Calculated properties

With r2SCAN with HSE06 band edges, we obtain for Li substituting for Mg in Ba2MgB6O12 in No. 148 (in the growth that favours it most) (remark: further charges may be stable) a formation energy with Fermi level in mid gap of 0.83 eV.